1. reaction N2H4* → 2 NH2* on Mo(110) precovered with 1.1 PhEt per nm², 1.75 nm² cell, PhEt: ethylbenzene: rev-vdW-DF2 (remark: this method missed its lab check on clean surfaces' barriers; the clean surface's cell may differ in width) transition-state destabilisation relative to the clean surface, both energies referenced to the gas (positive = less stable) 0.20 eV